Computed values

Within DFT (r2SCAN), MnAuZn4 (P6/mmm) is found to have a Vzz(Au) of -10.2 ×10²¹ V/m² and an Au quadrupolar asymmetry parameter ηQ of 0.00.
Within r2SCAN+rVV10, Y5Ir2Te2 (Cmce) is found to have a Vzz(Ir) of 13.1 ×10²¹ V/m², an Ir quadrupolar asymmetry parameter ηQ of 0.32, a size of the Ir NMR quadrupolar coupling CQ of 258 MHz and a highest NQR transition frequency for Ir of 131 MHz.
Within DFT (r2SCAN), FeOs2Be3 (P6_3/mmc) is found to have a Vzz(Os) of 6.80 ×10²¹ V/m², an Os quadrupolar asymmetry parameter ηQ of 0.00, a size of the Os NMR quadrupolar coupling CQ of 141 MHz and a highest NQR transition frequency for Os of 70.7 MHz.
Ce6IrBr10 (P-1) was studied in r2SCAN+U, where its Vzz(Ir) equals 64.3 ×10²¹ V/m², its Ir quadrupolar asymmetry parameter ηQ equals 0.07, its size of the Ir NMR quadrupolar coupling CQ equals 1269 MHz and its highest NQR transition frequency for Ir equals 635 MHz.
Within DFT (r2SCAN), YPtAl2 (Cmcm) is found to have a Vzz(Pt) of 12.3 ×10²¹ V/m² and a Pt quadrupolar asymmetry parameter ηQ of 0.10.
Within DFT (r2SCAN), Rh6PtGa (C2/m) is found to have a Vzz(Pt) of -4.00 ×10²¹ V/m² and a Pt quadrupolar asymmetry parameter ηQ of 0.15.
Au2GeBi (R-3m) was studied in DFT (r2SCAN), where its Vzz(Au) equals 1.65 ×10²¹ V/m², its Au quadrupolar asymmetry parameter ηQ equals 0.00, its size of the Au NMR quadrupolar coupling CQ equals 21.8 MHz and its highest NQR transition frequency for Au equals 10.9 MHz.
Within DFT (r2SCAN), La5Ga2Sb (I4/mcm) is found to have a Vzz(Ga) of 5.44 ×10²¹ V/m², a Ga quadrupolar asymmetry parameter ηQ of 0.90, a size of the Ga NMR quadrupolar coupling CQ of 22.5 MHz and a highest NQR transition frequency for Ga of 12.7 MHz.
Within DFT (r2SCAN), Na2CoAuH6 (P-3m1) is found to have a Vzz(Au) of -48.8 ×10²¹ V/m², an Au quadrupolar asymmetry parameter ηQ of 0.00, a size of the Au NMR quadrupolar coupling CQ of 645 MHz and a highest NQR transition frequency for Au of 323 MHz.
Within DFT (r2SCAN), Sr2Au6In (P-3m1) is found to have a Vzz(Au) of -9.76 ×10²¹ V/m² and an Au quadrupolar asymmetry parameter ηQ of 0.37.
Within DFT (r2SCAN), SrPtZn6 (P4/mmm) is found to have a Vzz(Pt) of 4.46 ×10²¹ V/m² and a Pt quadrupolar asymmetry parameter ηQ of 0.00.
AuGeTe (Pmn21) was studied in r2SCAN+rVV10, where its Vzz(Au) equals 26.6 ×10²¹ V/m², its Au quadrupolar asymmetry parameter ηQ equals 0.40, its size of the Au NMR quadrupolar coupling CQ equals 351 MHz and its highest NQR transition frequency for Au equals 180 MHz.
SrLaPd (C2/m) was studied in DFT (r2SCAN), where its Vzz(Sr) equals -2.65 ×10²¹ V/m², its Sr quadrupolar asymmetry parameter ηQ equals 0.44, its size of the Sr NMR quadrupolar coupling CQ equals 19.6 MHz, its highest NQR transition frequency for Sr equals 3.21 MHz, its Vzz(La) equals -3.39 ×10²¹ V/m² and its La quadrupolar asymmetry parameter ηQ equals 0.72.
Within DFT (r2SCAN), Ba2Au4In2Al (I4/mmm) is found to have a Vzz(Au) of -27.4 ×10²¹ V/m² and an Au quadrupolar asymmetry parameter ηQ of 0.25.
MnPt2Cu (P4/mmm) was studied in DFT (r2SCAN), where its Vzz(Pt) equals 10.7 ×10²¹ V/m² and its Pt quadrupolar asymmetry parameter ηQ equals 0.35.
CoOs(NH3)6(SCN)6 (P-1) was studied in r2SCAN+rVV10, where its Vzz(Os) equals -21.1 ×10²¹ V/m² and its Os quadrupolar asymmetry parameter ηQ equals 0.64.
Ba2PtCu (P2_1/m) was studied in DFT (r2SCAN), where its Vzz(Pt) equals 16.5 ×10²¹ V/m² and its Pt quadrupolar asymmetry parameter ηQ equals 0.53.
Within r2SCAN+rVV10, Rb8Au3Br4Cl (R-3m) is found to have a Vzz(Au) of -0.75 ×10²¹ V/m², an Au quadrupolar asymmetry parameter ηQ of 0.51, a size of the Au NMR quadrupolar coupling CQ of 9.86 MHz and a highest NQR transition frequency for Au of 5.13 MHz.
Within DFT (r2SCAN), SrAuScSe3 (P2_1/m) is found to have a Vzz(Au) of 17.3 ×10²¹ V/m² and an Au quadrupolar asymmetry parameter ηQ of 0.08.
HfZrMoAu (P4mm) was studied in DFT (r2SCAN), where its Vzz(Au) equals -23.4 ×10²¹ V/m², its Au quadrupolar asymmetry parameter ηQ equals 0.00, its size of the Au NMR quadrupolar coupling CQ equals 310 MHz and its highest NQR transition frequency for Au equals 155 MHz.
Ba5AuO (C2/c) was studied in DFT (r2SCAN), where its Vzz(Au) equals 14.7 ×10²¹ V/m², its Au quadrupolar asymmetry parameter ηQ equals 0.89, its size of the Au NMR quadrupolar coupling CQ equals 194 MHz, its highest NQR transition frequency for Au equals 109 MHz, its Vzz(O) equals 0.31 ×10²¹ V/m² and its O quadrupolar asymmetry parameter ηQ equals 0.60.
Within DFT (r2SCAN), Pd5Cu5Au2 (C2/m) is found to have a Vzz(Au) of -6.90 ×10²¹ V/m², an Au quadrupolar asymmetry parameter ηQ of 0.91, a size of the Au NMR quadrupolar coupling CQ of 91.3 MHz and a highest NQR transition frequency for Au of 51.6 MHz.
CaAu6In (Pm-3) was studied in DFT (r2SCAN), where its Vzz(Au) equals -26.8 ×10²¹ V/m², its Au quadrupolar asymmetry parameter ηQ equals 0.44, its size of the Au NMR quadrupolar coupling CQ equals 355 MHz and its highest NQR transition frequency for Au equals 183 MHz.
Mn4CoIrSi2 (P-4m2) was studied in DFT (r2SCAN), where its Vzz(Ir) equals -5.84 ×10²¹ V/m² and its Ir quadrupolar asymmetry parameter ηQ equals 0.00.
Within r2SCAN+rVV10, La12Co5Ir (C2/m) is found to have a Vzz(Ir) of -3.56 ×10²¹ V/m², an Ir quadrupolar asymmetry parameter ηQ of 0.05, a size of the Ir NMR quadrupolar coupling CQ of 70.2 MHz and a highest NQR transition frequency for Ir of 35.1 MHz.
Within DFT (r2SCAN), Ba8IrPt2Au (Cmmm) is found to have a Vzz(Au) of 11.6 ×10²¹ V/m², an Au quadrupolar asymmetry parameter ηQ of 0.48, a size of the Au NMR quadrupolar coupling CQ of 153 MHz and a highest NQR transition frequency for Au of 79.5 MHz.
Within DFT (r2SCAN), Ba4Pt3 (I-43d) is found to have a Vzz(Pt) of -9.54 ×10²¹ V/m² and a Pt quadrupolar asymmetry parameter ηQ of 0.00.
La2AuZn16 (R3m) was studied in DFT (r2SCAN), where its Vzz(Au) equals -4.90 ×10²¹ V/m², its Au quadrupolar asymmetry parameter ηQ equals 0.00, its size of the Au NMR quadrupolar coupling CQ equals 64.8 MHz and its highest NQR transition frequency for Au equals 32.4 MHz.
Sr3LaCd4 (P4/mmm) was studied in DFT (r2SCAN), where its Vzz(La) equals 4.13 ×10²¹ V/m², its La quadrupolar asymmetry parameter ηQ equals 0.00, its size of the La NMR quadrupolar coupling CQ equals 20.6 MHz and its highest NQR transition frequency for La equals 4.41 MHz.
Within DFT (r2SCAN), Y2Cu3AuAl4 (P-4m2) is found to have a Vzz(Au) of -11.6 ×10²¹ V/m², an Au quadrupolar asymmetry parameter ηQ of 0.00, a size of the Au NMR quadrupolar coupling CQ of 153 MHz and a highest NQR transition frequency for Au of 76.7 MHz.
LaPt3Ga2 (P6/mmm) was studied in DFT (r2SCAN), where its Vzz(La) equals 1.77 ×10²¹ V/m², its size of the La NMR quadrupolar coupling CQ equals 8.82 MHz, its highest NQR transition frequency for La equals 1.89 MHz, its Vzz(Pt) equals 3.71 ×10²¹ V/m² and its Pt quadrupolar asymmetry parameter ηQ equals 0.56.
Ca3Mg2Au3 (P63/mcm) was studied in DFT (r2SCAN), where its Vzz(Au) equals 21.2 ×10²¹ V/m², its Au quadrupolar asymmetry parameter ηQ equals 0.22, its size of the Au NMR quadrupolar coupling CQ equals 281 MHz and its highest NQR transition frequency for Au equals 142 MHz.